Calculated properties

Q: What does DFT (r2SCAN) give for Sn at the Σ3 (112)[1-10] symmetric tilt grain boundary in fcc Ir (substituting on the most open Ir site, one solute atom per 0.72 nm²) (remark: this method missed its lab check)?
A: The solute segregation energy, referenced to a substitutional site in bulk Ir (negative values favour segregation) is -0.56 eV.

Task: estimate the DFT (r2SCAN) result for Ta at the Ir(111)/β-Si3N4(0001) coincidence interface (area per solute 1.60 nm², supercell with 25:3 surface cells, rotation angle 30°, in-plane strains in Si3N4 of 3.2% and 3.2%) (remark: not checked against measurements; an idealized interface, with no sites tried inside the Si3N4).
Answer: E_seg at the most favorable segregation site, relative to a substitutional site in bulk Ir (negative if bound) -0.83 eV

Q: What does DFT (r2SCAN) give for Co at the coincidence interface of Ir(111) with N-terminated WC-type TaN(0001) (one solute atom per 1.02 nm², matched at 16:13 surface cells, rotated by 13.9°, TaN strained by 2.7% and 2.7%) (remark: not checked against measurements; an idealized interface, with no sites tried inside the TaN)?
A: The E_seg at the most favorable segregation site, relative to a substitutional site in bulk Ir (negative if bound) is -0.58 eV.

Q: What does DFT (PBEsol) give for Zr segregant at the Ti-terminated Ir(111)/TiN(111) coincidence interface (area per solute 1.02 nm², supercell with 16:13 surface cells, rotation angle 13.9°, in-plane strains in TiN of 0.8% and 0.8%) (remark: not checked against measurements; an idealized interface, with no sites tried inside the TiN)?
A: The E_seg at the most favorable segregation site, relative to a substitutional site in bulk Ir (negative if bound) is -0.02 eV.